orthorhombic ordered RhSn0.5Si0.5 in Pmmn
functional: r²SCAN
remark: metallic, and in good metals electrons carry most of the heat
bulk over shear modulus: 2.32
longitudinal sound speed: 5.45 km/s
transverse sound speed: 2.85 km/s
mean sound speed: 3.19 km/s
Debye temperature: 373 K
minimum lattice thermal conductivity: 0.96 W/(m K)

hexagonal AlCdGd3S7 in P6_3
functional: r²SCAN
bulk over shear modulus: 1.77
longitudinal sound speed: 4.42 km/s
transverse sound speed: 2.51 km/s
mean sound speed: 2.79 km/s
Debye temperature: 298 K
minimum lattice thermal conductivity: 0.67 W/(m K)